Simulation summary

| compound | space group | system | functional | remark | ΔEf [eV atom⁻¹] | observed |
|---|---|---|---|---|---|---|
| cesium lithium rhodium fluoride Cs2LiRhF6 | Fm-3m, no. 225 | - | DFT (PBEsol) | - | -2.41 | - |
| RbKNaSb | P-6m2 | - | r2SCAN meta-GGA | - | -0.57 | - |
| SrPbTe2 | P4/mmm | - | SG4 | - | -1.00 | - |
| Cd-Zn-Ga compound CdZn5Ga4 | R-3m, no. 166 | - | HSE06 hybrid DFT | doubtful: it includes the strain energy of another functional's geometry | 0.05 | - |
| Hf-Mo-Cu compound Hf6MoCu | Pmmm, no. 47 | - | HSE06 hybrid DFT | - | 0.03 | - |
| rhombohedral Lu6MoO12 | - | - | HSE06 hybrid DFT | - | -3.38 | - |
| lithium lutetium scandium telluride Li4LuSc3Te8 | C2/m, no. 12 | - | HSE06 hybrid DFT | - | -1.38 | - |
| Ag5NiSn2 | R3m | - | DFT-LDA | doubtful: it includes the strain energy of another functional's geometry | 0.04 | - |
| lithium magnesium copper fluoride Li2MgCuF6 | P4/mmm, no. 123 | - | r2SCAN+D4 | doubtful: it includes the strain energy of another functional's geometry | -2.76 | - |
| Mg8S5Se2Te | P3m1, no. 156 | - | r2SCAN meta-GGA | - | -1.50 | - |
| L12 Ni3Ge | Pm-3m | - | HSE06 hybrid DFT | - | -0.25 | formation enthalpy = -117 kJ/mol, or -0.303 eV/atom |
| TiAlV2Pd12 | I4/mmm | - | r2SCAN meta-GGA | doubtful: it includes the strain energy of another functional's geometry | -0.46 | - |
| zirconium molybdenum nitride Zr4MoN5 | R-3m, no. 166 | - | rMS-RPBEl | - | -1.29 | - |
| GeZrO3 | Pm-3m | - | TM | - | -2.12 | - |
| gadolinium nickel gallium germanide GdNiGa4Ge2 | R-3m, no. 166 | - | MACE-MPA-0 (machine-learned potential) | - | -0.37 | - |
| Zr3P | I-4 | - | r2SCAN meta-GGA | - | -0.92 | - |
| Sc-Re compound ScRe5 | C2/m, no. 12 | - | DFT (PBEsol) | - | 0.08 | - |
| rubidium lithium nickel fluoride Rb2LiNiF6 | Fm-3m, no. 225 | spins ferromagnetic | DFT (PBEsol) | - | -2.41 | - |
| tantalum niobium tungsten selenide TaNb2WSe8 | Imm2, no. 44 | - | rev-vdW-DF2 | - | -0.77 | - |
| RuPt3GeSi3 | R3 | - | r2SCAN meta-GGA | doubtful: it includes the strain energy of another functional's geometry | -0.38 | - |
| Ba-Sr-Ag-In compound Ba2SrAg3In9 | Fmm2, no. 42 | - | DFT (PBEsol) | - | -0.38 | - |
| Si2S3Se | P-1, no. 2 | P-1 order with 0% unlike pairs | r2SCAN+D3(BJ) | - | -0.74 | - |
| Zn-Li compound ZnLi7 | Fm-3m, no. 225 | - | SevenNet-0 (machine-learned potential) | - | -0.02 | - |
| Ti-Ta-W compound TiTa4W5 | P4/mmm, no. 123 | - | DFT (PBEsol) | - | -0.06 | - |
| Ta4VMn5 | P4/mmm | - | BEEF-vdW | doubtful: it includes the strain energy of another functional's geometry | -0.26 | - |
| Ru2PdNiSiGe3 | Cm, no. 8 | - | HSE06 hybrid DFT | doubtful: it includes the strain energy of another functional's geometry | -0.49 | - |
| RhPd3 | Cmmm | - | RPA@PBEsol | doubtful: it includes the strain energy of another functional's geometry | 0.04 | - |
| CsTaCl6 | C2/m | - | DFT-LDA | doubtful: it includes the strain energy of another functional's geometry | -1.74 | CsTaCl6 (phase not stated): formation enthalpy = -1410 kJ/mol (single crystal, 298 K) |
| Nb5CN4 | R-3m, no. 166 | - | HSE06 hybrid DFT | doubtful: it includes the strain energy of another functional's geometry | -0.97 | - |
| cubic CaVO3 | Pm-3m, no. 221 | - | r2SCAN meta-GGA | - | -2.99 | - |
| InB3AsPSb2 | I2_12_12_1, no. 24 | - | MACE-MPA-0 (machine-learned potential) | - | 0.22 | - |
| magnesium tin nitride MgSn3N4 | I4/mmm, no. 139 | - | WC | - | -0.14 | - |